C₄₄H₃₂ [P1̄]
functional: r²SCAN+rVV10
energy above hull: 236 meV/atom
cohesive energy: 5.35 eV/atom
density: 1.32 g/cm³